Calculated properties

With Hartree-Fock, we obtain for Hg2In3P3S3Zn (Cm) (remark: doubtful: it includes the strain energy of another functional's geometry) a ΔH_mix relative to HgInPS (R3m) and ZnInPS (R3m) of -2.859 meV atom⁻¹.